First-principles data

Crystal & Case & Method & Remark & ⁶⁷Zn NQCC (C_Q) [MHz] & Quadrupolar asymmetry parameter η_Q \\
\hline
low-density a-InGaZnO4 (ρ = 4.75 g/cm³) & Zn atom (bonded to 4 O; to 3 O without the defect; 2.86 Å from the defect) at interstitial H (charge +1; as a hydroxyl; nearest metals In at 2.7 Å, In at 2.8 Å, Zn at 2.9 Å, In at 3.2 Å and In at 3.6 Å) & DFT (r2SCAN) & such values missed their lab check; a learned potential made the glass; includes a lasting rearrangement of the glass & 39.6 & 0.66 \\